## Li4AgBiS4 (R-3m)
r2SCAN+rVV10 results
mean atomic volume: 18.5 Å³/atom